First-principles data

With ωB97M-V//r2SCAN+rVV10, we obtain for the reaction [C4H9S]* + HfCpCl3 → Cl* + [C4H9S]Hf(C5H5)Cl2 (HfCpCl3 = trichloro(cyclopentadienyl)hafnium) at a full inhibitor layer of butanethiol (bound by BuSH + OH* → C4H9S* + H2O; 3.3 per nm²) on OH-terminated amorphous HfO₂ (6.7 OH nm⁻²) (A = 1.19 nm² per cell) (remark: not checked against measurements; one patch of a glass that a learned potential made) a reaction energy to the fully separated products, referenced to the separated reactants of 0.22 eV.
Calculations on the reaction [C5H9O2]* + Mo(CO)6 → [C5H9O2]Mo(CO)5* + CO at a full inhibitor layer of pivalic acid (bound by tBuCOOH → C5H9O2* + ½ H2; 3.9 per nm²), less one molecule per cell, on clean TiN(100) surface (A = 1.78 nm² per cell) with r2SCAN+rVV10 (remark: not checked against measurements; from a constrained structure, not a true saddle) yield a transition-state level, with the zero of energy at the separated reactants of 4.08 eV.
With transition-state theory on optB88-vdW//r2SCAN+rVV10, we obtain for trihydrido(trimethylamine)aluminium adsorbed on a full inhibitor layer of (dimethylamino)trimethylsilane (bound by SiMe3(NMe2) + H* → SiC3H9* + C2H7N; 2.8 per nm²) on OH-terminated amorphous SiO₂ (4.1 OH nm⁻²) (A = 1.45 nm² per cell) (remark: not checked against measurements; one patch of a glass that a learned potential made; the slab has a lower form; with estimated vibrations) a log10 of the rate coefficient for molecular desorption in s⁻¹ at 150 °C of 10.5, a log10 of the rate coefficient for molecular desorption in s⁻¹ at 250 °C of 11.7 and a log10 of the rate coefficient for molecular desorption in s⁻¹ at 350 °C of 12.4.
Calculations on WOCl4 adsorbed on a full inhibitor layer of aniline (bound by aniline → C6H6N* + ½ H2; 2.7 per nm²), less one molecule per cell, on bare (110) face of tungsten (surface cell area 1.48 nm², p = 10 Pa) with transition-state theory on optB88-vdW//r2SCAN+rVV10 (remark: not checked against measurements; with estimated vibrations) yield a log10(equilibrium coverage) of the molecularly adsorbed species at 400 °C, as a fraction of sites and with reactions neglected of 0.0.